Calculated properties

We ran r²SCAN+D4 on PtTe [R-3m, No. 166] and found that its charge-current spin polarization P_j (majority spin positive) is 0.00 %, its root-mean-square Fermi speed ⟨v_F²⟩^(1/2) is 6.49 10⁵ m/s, its ħω_p,a is 5.35 eV, its b-axis plasma frequency is 5.35 eV, its Drude plasma frequency for E ∥ c is 2.94 eV and its lowest Drude plasma frequency in any crystal direction is 2.94 eV.
We ran DFT-r2SCAN on ReB2-type tungsten diboride [P63/mmc, No. 194] and found that its charge-current spin polarization P_j (majority spin positive) is 0.00 %, its lowest Drude plasma frequency in any crystal direction is 2.93 eV, its plasma frequency maximized over polarization directions is 4.42 eV, its resistivity–mean free path product is 27.5 10⁻¹⁶ Ω m², its best-axis resistivity scaling figure of merit ρ_0 × λ is 18.0 10⁻¹⁶ Ω m² and its (ρλ)_max (worst axis) is 37.3 10⁻¹⁶ Ω m².
When In3AsS2 [Immm, No. 71] is calculated with DFT-r2SCAN, the charge-current spin polarization P_j (majority spin positive) is 0.00 %, the lowest Drude plasma frequency in any crystal direction is 4.40 eV, the plasma frequency maximized over polarization directions is 6.38 eV, the resistivity–mean free path product is 17.9 10⁻¹⁶ Ω m², the best-axis resistivity scaling figure of merit ρ_0 × λ is 12.2 10⁻¹⁶ Ω m² and the (ρλ)_max (worst axis) is 25.0 10⁻¹⁶ Ω m².
We ran DFT-r2SCAN on Sn5Bi6 [R-3m, No. 166] and found that its charge-current spin polarization P_j (majority spin positive) is 0.00 %, its lowest Drude plasma frequency in any crystal direction is 6.50 eV, its plasma frequency maximized over polarization directions is 7.25 eV, its resistivity–mean free path product is 12.1 10⁻¹⁶ Ω m², its best-axis resistivity scaling figure of merit ρ_0 × λ is 11.5 10⁻¹⁶ Ω m² and its (ρλ)_max (worst axis) is 13.5 10⁻¹⁶ Ω m².
We ran r²SCAN+rVV10 on Sm11Ni4In9 [Cmmm] and found that its charge-current spin polarization P_j (majority spin positive) is 0.00 %, its root-mean-square Fermi speed ⟨v_F²⟩^(1/2) is 3.04 10⁵ m/s, its lowest Drude plasma frequency in any crystal direction is 1.68 eV, its resistivity–mean free path product is 30.3 10⁻¹⁶ Ω m², its best-axis resistivity scaling figure of merit ρ_0 × λ is 15.7 10⁻¹⁶ Ω m² and its (ρλ)_max (worst axis) is 57.1 10⁻¹⁶ Ω m².
When MoCoP [Pnma, No. 62] is calculated with DFT-r2SCAN, the charge-current spin polarization P_j (majority spin positive) is 28 %, the lowest Drude plasma frequency in any crystal direction is 1.54 eV, the plasma frequency maximized over polarization directions is 2.71 eV, the resistivity–mean free path product is 26.2 10⁻¹⁶ Ω m², the best-axis resistivity scaling figure of merit ρ_0 × λ is 17.7 10⁻¹⁶ Ω m² and the (ρλ)_max (worst axis) is 50.7 10⁻¹⁶ Ω m².
When ZrV [Pm-3m] is calculated with DFT-r2SCAN, the charge-current spin polarization P_j (majority spin positive) is 0.00 %, the lowest Drude plasma frequency in any crystal direction is 3.33 eV, the plasma frequency maximized over polarization directions is 3.33 eV, the resistivity–mean free path product is 19.7 10⁻¹⁶ Ω m², the best-axis resistivity scaling figure of merit ρ_0 × λ is 19.7 10⁻¹⁶ Ω m² and the (ρλ)_max (worst axis) is 19.7 10⁻¹⁶ Ω m².
We ran DFT-r2SCAN on BaNi2Ge2 [I4/mmm, No. 139] and found that its charge-current spin polarization P_j (majority spin positive) is 0.00 %, its lowest Drude plasma frequency in any crystal direction is 3.21 eV, its plasma frequency maximized over polarization directions is 5.11 eV, its resistivity–mean free path product is 13.8 10⁻¹⁶ Ω m², its best-axis resistivity scaling figure of merit ρ_0 × λ is 10.8 10⁻¹⁶ Ω m² and its (ρλ)_max (worst axis) is 30.5 10⁻¹⁶ Ω m².
We ran r²SCAN+rVV10 on Bi2Sb2Te [R-3m, No. 166] and found that its charge-current spin polarization P_j (majority spin positive) is 0.00 %, its root-mean-square Fermi speed ⟨v_F²⟩^(1/2) is 12.97 10⁵ m/s, its lowest Drude plasma frequency in any crystal direction is 8.50 eV, its resistivity–mean free path product is 8.6 10⁻¹⁶ Ω m², its best-axis resistivity scaling figure of merit ρ_0 × λ is 7.8 10⁻¹⁶ Ω m² and its (ρλ)_max (worst axis) is 9.0 10⁻¹⁶ Ω m².
When TaW3 [Fm-3m, No. 225] is calculated with DFT-r2SCAN, the charge-current spin polarization P_j (majority spin positive) is 0.00 %, the lowest Drude plasma frequency in any crystal direction is 7.03 eV, the plasma frequency maximized over polarization directions is 7.03 eV, the resistivity–mean free path product is 9.5 10⁻¹⁶ Ω m², the best-axis resistivity scaling figure of merit ρ_0 × λ is 9.5 10⁻¹⁶ Ω m² and the (ρλ)_max (worst axis) is 9.5 10⁻¹⁶ Ω m².
When ZrCoSn [P-62m, No. 189] is calculated with DFT-r2SCAN, the charge-current spin polarization P_j (majority spin positive) is 0.00 %, the lowest Drude plasma frequency in any crystal direction is 0.86 eV, the plasma frequency maximized over polarization directions is 2.81 eV, the resistivity–mean free path product is 51.6 10⁻¹⁶ Ω m², the best-axis resistivity scaling figure of merit ρ_0 × λ is 20.7 10⁻¹⁶ Ω m² and the (ρλ)_max (worst axis) is 203.3 10⁻¹⁶ Ω m².
When HgCd2 [P63/mmc] is calculated with r²SCAN+rVV10, the charge-current spin polarization P_j (majority spin positive) is 0.00 %, the root-mean-square Fermi speed ⟨v_F²⟩^(1/2) is 12.40 10⁵ m/s, the lowest Drude plasma frequency in any crystal direction is 6.97 eV, the resistivity–mean free path product is 12.4 10⁻¹⁶ Ω m², the best-axis resistivity scaling figure of merit ρ_0 × λ is 12.3 10⁻¹⁶ Ω m² and the (ρλ)_max (worst axis) is 12.7 10⁻¹⁶ Ω m².